DFT results

| Formula | Space group | experiment | Theory | Result |
|---|---|---|---|---|
| Sr₃Ge₂O₄Te₃ | R3m, #160 | - | r2SCAN+rVV10 | computed minimum direct band gap 1.79 eV |
| SiF₄ | I4̄3m, #217 | density = 2.18 g/cm³ | HSE06+D3 | computed minimum direct band gap 10.91 eV; ρ 2.17 g/cm3 |